Compound, Space group, System, Functional, Remark, Result
ordered GeSe0.75S0.25, "P-1, #2", "Sn(Se) center, an ordered alloy, on the 2i site with 3 Ge neighbours at a mean 2.57 Å", DD-RSH-CAM, a further charge may be stable; a lower state may be missing, lowest stable defect charge state -2 e
solid C19H46N3SbSi3 (SMILES CC(C)(C)[N]1[Sb]2[N](C(C)(C)C)[Si](C)(C)C([Si]1(C)C)[Si](C)(C)[N]2C(C)(C)C), -, "molecular crystal, space group P21/c, 4 formula units per primitive cell", rev-vdW-DF2, -, mass per unit volume 1.365 g/cm³; length of the unique-axis lattice vector 10.814 Å
α-Al2O3, -, "Fe(i) center, net spin 3 μB at charge +1 and 2 μB at charge 0", HISS, -, mass-weighted atomic displacement between the relaxed +1 and 0 charge states 1.16 amu^½ Å; largest shift in atomic position between the relaxed +1 and 0 charge states 0.08 Å
oxygen interstitial (O_i) in a-In-Ga-Zn-O with In:Ga:Zn = 2:1:3, -, -, HSE06 (relaxed in HSE06), a learned potential made the glass; not checked against measurements; it may sooner change its charge at some sites; a lower hop is often missed; the sites that gave a value needn't be typical, "standard deviation over sites of the lowest single-hop barrier (charge -2, the spare oxide ion moves on) 0.48 eV"
gaseous Ga(OEt), -, name: ethoxogallium, G0W0@ωB97X-D3(BJ)//ωB97X-D3(BJ), -, "IE of occupied level 1, numbered from the top with degenerate levels merged 9.2 eV"
CH3CH(ads) → CH3C(ads) + H(ads) on the Ir(100) surface, -, -, rev-vdW-DF2, -, "TS C···H distance (bond cleavage) 1.39 Å; imaginary frequency of the transition state (magnitude, rigid slab) 334 1/cm; Bader charge on the adsorbate in the transition state (net) -0.22 e; E_ZPE(TS) − E_ZPE(IS) -0.15 eV"
diamond-cubic Ge, Fd-3m, "vacancy of Ge next to interstitial H, at the measured lattice, charge 0, spin 1/2, about Cs symmetry, nucleus: Ge with 3 Ge at 2.46 to 2.48 Å and 1 H at 2.75 Å, with the most spin", r²SCAN on HSE06 geometries, probably depends on the cell's size; sensitive to the k-mesh, integrated spin magnetization in the atom's Voronoi volume 0.282 electrons
shorted capacitor of wurtzite Al0.67Sc0.33N (0001) on Pt(111) and under Zr-ended ZrN(111), -, "8 cation planes thick, ordered alloy with zigzag chains of the rarer cation, fcc Pt and rock-salt ZrN strained to fit the film, abrupt single-domain model, at the bottom electrode", RPBE on r²SCAN+rVV10 geometries, the same calculation in r2SCAN+rVV10 missed its lab check; includes any change in the interface's bonding, ΔΦ_B for electrons (P away from electrode − P toward electrode) -0.55 eV
SiH4 on Mo3Si(110) with Si termination and an Br precoverage of 7.4 per nm², -, 1.35 nm² cell, rev-vdW-DF2, "a rough estimate, and no saddle", "adlayer penetration energy, referenced to the gas-phase molecule 0.64 eV"
α-In2Se3-like monolayer In2Te3, -, "relaxed from a polar start, fourfold metal below and sixfold above", GGA-PBEsol, not checked against measurements, "in-plane lattice constant 4.309 Å; out-of-plane distance Δz between the two surface atomic planes 7.32 Å; vertical position of the middle anion relative to the mean of the two metal heights (positive up) 0.477 Å; vertical electric polarisation P_2D (upwards taken as positive) -8 pC/m; out-of-plane electrostatic potential difference Δφ, vacuum above minus below -0.903 V"
wurtzite GaN, -, "Os(Ga) center, charge +2, spin 1/2, about Cs symmetry, nucleus: Ga with 4 N at 1.92 to 2.03 Å, 3.29 Å from the atom with the most spin, mean of 2 alike", DD-PBE0 on HSE06 geometries, -, e²qQ/h for ⁶⁹Ga 26.7 MHz; integrated spin magnetization in the atom's Voronoi volume 0.008 electrons
"thermal ALD of Ru on Ru(10-11) from Ru(C2H5)Cp(CO)2, then O2", -, "doses: 10 Pa for 2 s then 100 Pa for 10 s, with 5 s purges", a mean-field microkinetic model on optB88-vdW//rev-vdW-DF2 (worse than guessing on published processes), "this model missed its lab check; the model has no sink for the precursor's carbon, so any that stays limits growth; saturation is unsure, as dense layers rebuild the surface; self-limited growth", net Ru gain per ALD cycle at a substrate temperature of 200 °C 1.1 atoms/nm²; net Ru gain per ALD cycle at a substrate temperature of 300 °C 3.1 atoms/nm²; net Ru gain per ALD cycle at a substrate temperature of 400 °C 3.7 atoms/nm²
uncovered (111) face of CoSi2 with a terminal silicon–cobalt–silicon trilayer, -, "O atom (in Cl2MoO; bonded to Mo, and to Si and Co of the surface) of reacted MoOCl4 (split into Cl2MoO (on Co and Si), Cl (on Si) and Cl (on Co and Si)), coverage 0.91 per nm²", PBEsol ΔSCF on r²SCAN+rVV10 geometries, not checked against measurements; other products may be lower, ΔBE(O 1s) vs. O bonded to Mo in MoOCl4(g) (adsorbate-free surface work function Φ added) -3.16 eV
5-layer stack of H-MoTe2 in AbA BcB CaC AbA CaC stacking, -, "sites lettered from the bottom, anions in capitals", rev-vdW-DF2 with spin-orbit coupling, not checked against measurements, "CBM energy at 0.63 of the distance from Γ to K, referenced to the top-surface vacuum level -4.175 eV; fraction of the CBM state localized on layer 1 from the bottom 28 %; fraction of the CBM state localized on layer 2 from the bottom 40 %; fraction of the CBM state localized on layer 3 from the bottom 22 %; fraction of the CBM state localized on layer 4 from the bottom 7 %; fraction of the CBM state localized on layer 5 from the bottom 2 %"
"Mo(110) with 0.5 ML O in threefold hollows, (2×1)", -, "one impact of a neutral 25 eV Ar atom, incident along the normal, aimed at a point 0.1 Å from the middle of the widest gap between the top atoms, on a line that passes 1.57 Å from Mo 0.1 Å below the top and 1.60 Å from Mo 0.1 Å below the top, slab at 0 K, at the moment of the greatest force on the projectile", r²SCAN+rVV10 on r²SCAN geometries, "not checked against measurements; one trajectory, not a mean", E_pot relative to the resting slab plus the isolated projectile 13.83 eV
GeTe, "R3m, #160", "polar rhombohedral structure, in uniaxial strain normal to (11-20), lateral lattice held", RPBE, not checked against measurements; in r2SCAN an instability sets in before the peak, "σ_ideal (uniaxial strain, first true-stress peak) 7.09 GPa; engineering strain corresponding to the ideal tensile strength 24 %"
OH-terminated α-cristobalite SiO2(101) bearing 4.9 single Si–OH groups per square nanometer, -, "O atom (in CH5O3Si; bonded to H and O; accepting an H bond from O, donating an H bond to O) of the adsorbed product of the step O-SiH2Me* + O3 → O-SiHMe(OOOH)* (earlier: SiH3Me binds at O-H and loses H as H2), coverage 0.61 per nm²", r²SCAN ΔSCF on r²SCAN+rVV10 geometries, "its lab check passed, but had no case like this; the product may have lower forms; less sure, as electrons probably drifted into a level that the hole pulls down", "O 1s core ionization energy (relative to the vacuum level of the surface with no adsorbate, calibrated using one experimental peak) 539.44 eV; O 1s binding energy shift relative to the substrate peak 1.47 eV; final-state contribution to the O 1s core-level shift relative to the substrate peak -0.08 eV"
A-type La2O3, -, "nearest-neighbor Si(La)–V(La) pair, charge -1, spin 1/2, about C1 symmetry, nucleus: O with 1 O at 2.40 Å and 4 La at 2.48 to 3.04 Å, with the most spin", HSE06 hybrid DFT, this charge is never the stable one, isotropic ¹⁷O HFCC -42.4 MHz; ¹⁷O anisotropic HFCC A_aniso (A∥ = A_iso + 2A_aniso) -112 MHz; e²qQ/h for ¹⁷O -13.1 MHz; η_EFG 0.06; integrated spin magnetization in the atom's Voronoi volume 0.756 electrons; l = 0 projected spin population in the atom's PAW sphere 0.011 electrons
orthorhombic Hf0.5Zr0.5O2 between W(001) electrodes, -, Zr atom (bonded to 5 O at 2.03 to 2.33 Å and 1 H at 2.11 Å; bonded to the added H; 3.0 Å into the orthorhombic Hf0.5Zr0.5O2 from the electrode's outer plane that the polarization points away from) at interstitial H (1.5 Å into the orthorhombic Hf0.5Zr0.5O2 from the electrode's outer plane that the polarization points away from) in a stack, LAK ΔSCF on r²SCAN geometries, "atoms' shifts narrowly missed their lab check; one small model of the interface; a final state screened by an electron from the metal, up to 1 eV under the poorly screened one; the oxide's binding energies are probably too high", shift in Zr 3d core-electron binding energy (CEBE) on going from ZrF4 gas (vacuum-level zero) to the solid (Fermi-level zero) -9.59 eV
P substituting for Si at the (101) twin boundary in C54 TiSi2, -, "one solute atom per 0.80 nm², with a the shortest axis and c the longest", r2SCAN meta-GGA, not checked against measurements; the host has moments that may be an artifact, "Rice-Wang strengthening energy per solute atom (positive = strengthening, negative = embrittling), solute in its most stable site on either fracture surface -0.72 eV; solute-induced change in work of separation, with the solute at its most stable site on either fracture surface -0.14 J/m^2; surface binding energy of the solute with respect to a substitutional site in bulk TiSi2, most stable site on either fracture surface, negative for binding -0.62 eV"
Ru replacing Co at the coincident-site interface formed by Si-terminated CoSi2(111) and Ta-terminated WC-type TaN(0001), -, "one solute atom per 0.86 nm², matched at 7:12 surface cells, rotated by 10.9°, TaN strained by -2.2% and -2.2%", r2SCAN meta-GGA, "this method missed its lab check; an idealized interface, with no sites tried inside the TaN; the conductor would break within itself first", "Rice-Wang change in work of separation per solute atom, solute on the CoSi2 fracture surface (negative if embrittling) 0.53 eV; change in ideal work of separation per unit area on solute segregation, solute remaining on the CoSi2 surface 0.10 J/m^2"
h-BN, P63/mmc, "Be on B's site next to Si on B's site, at the measured lattice, charge -1, spin 1/2, about C1 symmetry, nucleus: Si with 3 N at 1.66 to 1.70 Å, part of the defect and with the most spin", HSE06 hybrid DFT, this charge is never the stable one, integrated spin magnetization in the atom's Voronoi volume 0.566 electrons; l = 0 projected spin population in the atom's PAW sphere 0.076 electrons; p contribution to the site's PAW-sphere spin magnetisation 0.164 electrons; d-projected spin magnetization within the atom's PAW sphere 0.018 electrons
W, Im-3m, "ordered alloy with V on 1 of 16 W sites, neutral W15V cell of symmetry Pm-3m", RPBE, -, average lattice parameter a referred to the host unit cell 3.185 Å
amorphous indium gallium zinc oxide with an atomic ratio of In:Ga:Zn = 1:2:1, -, "O atom (bonded to 1 In and 2 Ga; 3.82 Å from the defect) at an O vacancy holding one H (charge -1; as H on metal; the missing O was bonded to 1 In, 1 Ga and 1 Zn; nearest metals Zn at 1.7 Å, Ga at 1.9 Å, In at 2.6 Å, Ga at 3.0 Å and Ga at 3.4 Å)", r2SCAN meta-GGA, "such values missed their lab check; a learned potential made the glass; it may ionize in a larger cell; metals trap two of the electrons, and in HSE06 such forms are almost never as stable as charge +1", nuclear quadrupole coupling constant C_Q of ¹⁷O 5.73 MHz; quadrupolar asymmetry 0.21
amorphous indium gallium zinc oxide with an atomic ratio of In:Ga:Zn = 2:3:1, -, "O atom (bonded to 2 In, 1 Ga and 1 Zn; 3.26 Å from the defect) at an O vacancy holding one H (charge +1; as H on metal; the missing O was bonded to 3 In and 1 Ga; nearest metals In at 2.3 Å, In at 2.4 Å, Ga at 2.4 Å, In at 2.5 Å and Ga at 2.8 Å)", r2SCAN meta-GGA, "not checked against measurements; a learned potential made the glass; without the cell's charged background, about 0.2 eV higher per unit of positive charge; with the core hole its sign may differ", "initial-state contribution to the O 1s binding energy shift from the average over O atoms in the defect-free film 0.15 eV; O 1s BE shift (initial state only, same atom, defective minus pristine) -0.02 eV"
cleavage of NbI5* into NbI4* + I* on a NbSi2(10-12) slab terminated by Si and pre-covered by 6.5 CH3 per nm², -, 1.53 nm² cell, rev-vdW-DF2, "this method missed its lab check on clean surfaces' barriers; the barrier may be far too high, as the path may not begin at the reactant's lowest pose; the surface itself rearranges; the layer rearranges into a higher form than its reference, and a lower one may exist; may include a further rebuilding of the surface", transition-state energy referenced to the vapour-phase reactant 0.81 eV
Fe on Ga's site with added H near the interface of amorphous SiO2 on amorphous InGaZnO4, -, 2.6 Å into the amorphous InGaZnO4 from interface 1, r2SCAN meta-GGA, one site in one model; the glass itself may hold the carrier; includes a wider rearrangement of the stack; not checked against measurements, defect level (+3/+1) above E_V of a-InGaZnO4 0.24 eV
first transition structure for hydrolytic Si–N bond scission aided by H3PO4 in SiF3-NHSi(CH3)3 (a molecular model of SiCN) in aqueous medium, -, "3 further explicit waters, etchant at 1 mol/L, associative path; at this point: Si-O forms", ωB97M-V/SMD//B3LYP-D4, -, Si–N(leaving group) Wiberg bond index 0.84; intrinsic atomic orbital partial charge on the central silicon atom 2.00 e; IAO partial charge of the leaving nitrogen atom -1.18 e; Wiberg bond order (WBO) of the forming silicon–oxygen bond 0.23
amorphous In-Ga oxide (In:Ga = 1:1), -, "O atom (bonded to 2 In and 1 Ga; 2.54 Å from the defect) at interstitial H (charge -1; as H on metal; nearest metals In at 1.8 Å, In at 2.1 Å, Ga at 2.7 Å, In at 3.2 Å and Ga at 3.4 Å)", r2SCAN meta-GGA, "not checked against measurements; a learned potential made the glass; usually not the lowest form at this charge; includes a lasting rearrangement of the glass; without the cell's charged background, about 0.2 eV higher per unit of positive charge; with the core hole its sign may differ", "initial-state contribution to the O 1s binding energy shift from the average over O atoms in the defect-free film 0.10 eV; O 1s BE shift (initial state only, same atom, defective minus pristine) -0.11 eV"
In occupying an Al site at the coincidence-site-lattice Σ5 (310)[001] symmetric tilt boundary in θ-CuAl2, -, "substituting for Al 1.6 Å from the boundary plane, one solute atom per 0.91 nm²", r2SCAN meta-GGA, not checked against measurements, "segregation energy E_seg (zero: solute substituting in bulk CuAl2, negative: bound) -0.14 eV"
Se-site-doped 2H-WSe2 (P63/mmc) with an atomic ratio Sb/(Se + Sb) of 2.08% (6.7×10²⁰ cm⁻³), -, "bulk layered crystal, periodic array of neutral dopants, at the undoped r2SCAN+rVV10 lattice, no spin-orbit coupling", r²SCAN on r²SCAN+rVV10 geometries, not checked against measurements, "dopant-induced VB edge shift (host-core reference) 0.060 eV; unfolded spectral weight of the valence band maximum 97 %; proportion of the VBM wavefunction residing on Sb 3.0 %; CBM shift upon doping, with host-core alignment 0.019 eV; spectral weight retained by the conduction band edge 98 %; CBM weight on Sb 0.5 %"
gas-phase abstraction Cu(P(CH3)3)Cp + H → Cu(P(CH2)(CH3)2)Cp + H2, -, -, ωB97M-V//ωB97X-D3(BJ), this method missed its lab check on activation energies, "enthalpy of activation at 298 K (doublet pathway, from separated reactants) 35.9 kJ mol⁻¹"